HSE06 + spin-orbit coupling predicts that holes in C12H18BaN8O10 in C2 has a Seebeck coefficient at 300 K and a carrier concentration of 1e+18 cm⁻³ of 720 μV/K, a Seebeck coefficient at 300 K and a carrier concentration of 1e+19 cm⁻³ of 521 μV/K, a Seebeck coefficient at 300 K and a carrier concentration of 1e+20 cm⁻³ of 321 μV/K and a Seebeck coefficient at 300 K and a carrier concentration of 1e+21 cm⁻³ of 105 μV/K.
HSE06 + spin-orbit coupling gives electrons in K3VO(CO3)(O2)2 in Cm (remark: The electrons are so heavy that they may hop rather than move in bands, which the calculation assumes) a Seebeck coefficient at 300 K and a carrier concentration of 1e+18 cm⁻³ of -742 μV/K, a Seebeck coefficient at 300 K and a carrier concentration of 1e+19 cm⁻³ of -544 μV/K, a Seebeck coefficient at 300 K and a carrier concentration of 1e+20 cm⁻³ of -346 μV/K and a Seebeck coefficient at 300 K and a carrier concentration of 1e+21 cm⁻³ of -150 μV/K.
r2SCAN + spin-orbit coupling predicts that positive charge carriers (holes) in SnTe2S6 in C2/m (remark: The undoped crystal's own electrons and holes change the coefficient by 10 μV/K or more up to 10¹⁸ per cm³ at 600 K and up to 10¹⁹ at 900 K, and the second set's often at heavier doping and lower temperature too. Those values hang on the gap, and on giving electrons and holes the same relaxation time. r2SCAN usually makes a gap too narrow. HSE06 gives these bands a gap of 1.13 eV) has a Seebeck coefficient at 300 K and a carrier concentration of 1e+18 cm⁻³ of 674 μV/K, a Seebeck coefficient at 300 K and a carrier concentration of 1e+19 cm⁻³ of 475 μV/K, a Seebeck coefficient at 300 K and a carrier concentration of 1e+20 cm⁻³ of 278 μV/K and a Seebeck coefficient at 300 K and a carrier concentration of 1e+21 cm⁻³ of 92 μV/K.
r2SCAN + spin-orbit coupling predicts that positive charge carriers (holes) in BaAg2SnS4 in I222 (remark: The undoped crystal's own electrons and holes change the coefficient by 10 μV/K or more up to 10¹⁸ per cm³ at 900 K, and the second set's often at heavier doping and lower temperature too. Those values hang on the gap, and on giving electrons and holes the same relaxation time. r2SCAN usually makes a gap too narrow. HSE06 gives these bands a gap of 1.38 eV) has a Seebeck coefficient at 300 K and a carrier concentration of 1e+18 cm⁻³ of 405 μV/K, a Seebeck coefficient at 300 K and a carrier concentration of 1e+19 cm⁻³ of 214 μV/K and a Seebeck coefficient at 300 K and a carrier concentration of 1e+20 cm⁻³ of 70 μV/K.